Calculated properties

formula & symmetry & theory & CIE 1976 lightness & CIE 1976 a* coordinate & b* & metric chroma C*$_{ab}$ \\
\hline
Ta$_2$Ni$_2$Pt & #127 & r2SCAN & 75 & 2 & -5 & 6 \\
LaAsS & #62 & r2SCAN & 68 & -2 & -4 & 5 \\
Pd$_5$CuAg$_4$ & #123 & r2SCAN & 80 & 1 & 6 & 6 \\
FeNi$_2$ & #141 & r2SCAN & 84 & -1 & 1 & 1 \\
Sc$_2$Au$_6$In & #12 & r2SCAN & 78 & -1 & 2 & 2 \\
Zr$_5$Ge$_3$O & #193 & r2SCAN & 73 & 1 & -1 & 2 \\
HfTiCu & P4/mmm & r2SCAN & 82 & 0.00 & 0.00 & 1 \\
Ca$_2$Pd$_7$InP$_3$ & #119 & r2SCAN & 78 & 1 & 4 & 4 \\
Sc$_3$SiC & #221 & r2SCAN & 72 & 0.00 & 4 & 4 \\
La$_2$Ni$_4$CuAs$_3$ & #115 & r2SCAN & 73 & 2 & 1 & 3 \\
CsCd2F6 & P-31m & r2SCAN & 50 & 11 & 78 & 79 \\
LaMg$_3$Ga$_2$ & #12 & r2SCAN & 82 & 0.00 & 0.00 & 0.00 \\
Mn4ZnC2P & P-6m2 & r2SCAN & 78 & 1 & 5 & 6 \\
Co$_3$Be$_2$Ge & #164 & r2SCAN & 78 & 3 & 3 & 5 \\
Sc$_2$Hf$_2$Zr$_3$ & #12 & r2SCAN & 79 & 0.00 & 0.00 & 0.00 \\
La3RuAl & P-1 & r2SCAN & 79 & 0.00 & 1 & 1 \\